Computed values

1. amorphous HfO<sub>2</sub> with 6.7 OH/nm², full inhibitor layer of 1,2-ethanedithiol (bound by ethanedithiol + OH* → C2H5S2* + H2O), 1.19 nm² cell, 3.3 molecules per nm²: ωB97M-V//r2SCAN+rVV10 (remark: r2SCAN+rVV10 missed its lab check on layers' densities and losses; one patch of a glass that a learned potential made; the full layer is unfavourable at 200 °C and 100 Pa) mean reaction energy per molecule -0.17 eV, reaction energy of putting back the most weakly held molecule 0.21 eV
2. amorphous Al2O3 with 7.2 OH per nm², full inhibitor layer of acetylacetone (enol) (bound by Hacac + OH* → C5H7O2* + H2O), 1.11 nm² cell, 3.6 molecules per nm²: optB88-vdW//r2SCAN+rVV10 (remark: r2SCAN+rVV10 missed its lab check on layers' densities and losses; one patch of a glass that a learned potential made; the slab has a lower form) mean reaction energy per molecule -0.41 eV, reaction energy of putting back the most weakly held molecule -0.04 eV
3. amorphous SiO<sub>2</sub> with 4.1 OH/nm², full inhibitor layer of phenol (bound by phenol + OH* → C6H5O* + H2O), 1.45 nm² cell, 4.1 molecules per nm²: ωB97M-V//r2SCAN+rVV10 (remark: r2SCAN+rVV10 missed its lab check on layers' densities and losses; one patch of a glass that a learned potential made; the slab has a lower form; this layer may not form) mean reaction energy per molecule -0.21 eV, reaction energy of putting back the most weakly held molecule 0.05 eV
4. bare W(110), full inhibitor layer of trimethoxy(phenyl)silane (bound by SiPh(OMe)3 → SiC9H13O3* + ½ H2), 1.48 nm² cell, 1.3 molecules per nm²: r2SCAN+rVV10 (remark: this method missed its lab check on layers' densities and losses; a molecule has in effect broken) mean reaction energy per molecule -3.43 eV, reaction energy of putting back the most weakly held molecule -3.03 eV
5. clean Mo(110) surface, full inhibitor layer of p-toluidine (bound by toluidine → C7H8N* + ½ H2), 1.54 nm² cell, 2.0 molecules per nm²: optB88-vdW//r2SCAN+rVV10 (remark: r2SCAN+rVV10 missed its lab check on layers' densities and losses) mean reaction energy per molecule -2.60 eV, reaction energy of putting back the most weakly held molecule -1.96 eV
6. clean Cu(111) surface, full inhibitor layer of HCOOH (bound by HCOOH → CHO2* + ½ H2), 1.48 nm² cell, 6.7 molecules per nm²: r2SCAN+rVV10 (remark: this method missed its lab check on layers' densities and losses) mean reaction energy per molecule -0.83 eV, reaction energy of putting back the most weakly held molecule -0.81 eV
7. a-Si<sub>3</sub>N<sub>4</sub> with an areal density of 4.3 per nm² for NH<sub>2</sub> and 4.3 per nm² for NH, full inhibitor layer of 1-octanethiol (bound by OctSH + NH2* → C8H17S* + NH3), 1.16 nm² cell, 3.4 molecules per nm²: rev-vdW-DF2//r2SCAN+rVV10 (remark: r2SCAN+rVV10 missed its lab check on layers' densities and losses; one patch of a glass that a learned potential made; the slab has a lower form; this layer may not form) mean reaction energy per molecule -0.52 eV, reaction energy of putting back the most weakly held molecule -0.55 eV
8. clean Ru(0001) surface, full inhibitor layer of hexafluoroacetylacetone (enol) (bound by Hhfac → C5HO2F6* + ½ H2), 1.57 nm² cell, 2.5 molecules per nm²: rev-vdW-DF2//r2SCAN+rVV10 (remark: r2SCAN+rVV10 missed its lab check on layers' densities and losses) mean reaction energy per molecule -1.65 eV, reaction energy of putting back the most weakly held molecule -1.24 eV
9. bare TiN(100), full inhibitor layer of N,N-dimethylaniline (bound by PhNMe2 → C8H10N* + ½ H2), 1.78 nm² cell, 2.2 molecules per nm²: r2SCAN+rVV10 (remark: this method missed its lab check on layers' densities and losses; its electronic state is in doubt) mean reaction energy per molecule -0.84 eV, reaction energy of putting back the most weakly held molecule -1.07 eV
10. Si(100)-(2×1), with one NH2 and one H on each dimer, and every NH2 on the same side of the row, full inhibitor layer of aniline (bound by aniline → C6H6N* + H*, opening a bond of the surface), 1.18 nm² cell, 2.5 molecules per nm²: HSE06-D3(BJ)//r2SCAN+rVV10 (remark: r2SCAN+rVV10 missed its lab check on layers' densities and losses; this layer may not form) mean reaction energy per molecule -0.77 eV, reaction energy of putting back the most weakly held molecule -0.82 eV
11. bare C54-TiSi2(001), full inhibitor layer of acetylacetone (enol) (bound by Hacac → C5H7O2* + H*), 1.57 nm² cell, 2.6 molecules per nm²: optB88-vdW//r2SCAN+rVV10 (remark: r2SCAN+rVV10 missed its lab check on layers' densities and losses; the slab has a lower form) mean reaction energy per molecule -2.97 eV, reaction energy of putting back the most weakly held molecule -2.97 eV
12. OH-covered Cu<sub>2</sub>O(100) (5.6 bridging OH per nm²), a model for native Cu oxide, full inhibitor layer of acetylacetone (enol) (bound by Hacac + OH* → C5H7O2* + H2O), 1.43 nm² cell, 2.8 molecules per nm²: optB88-vdW//r2SCAN+rVV10 (remark: r2SCAN+rVV10 missed its lab check on layers' densities and losses) mean reaction energy per molecule -0.40 eV, reaction energy of putting back the most weakly held molecule -0.53 eV